First-principles data

compound  system  method  remark  Bader charge of O (ground state) [e]  Bader charge of O (with the core hole, counting its charge) [e]  adsorbate's gain of Bader electrons with the core hole (which overstates the charge transfer)
α-cristobalite SiO2 (101) with silanol number αOH = 4.9 nm⁻² (single silanols)  O atom (in C7H11HfO2; bonded to H and Hf; accepting an H bond from O, donating an H bond to O) of the adsorbed product of the step O-Hf(MeCp)2(OMe)* + H2O → O-Hf(MeCp)(OH)(OMe)* + MeCpH (earlier: Hf(MeCp)2Me(OMe) binds at O-H and loses Me as CH4), surface coverage 0.61 nm⁻²  r2SCAN on r2SCAN+rVV10 geometries  the product may have lower forms  -1.35  -0.83  0.15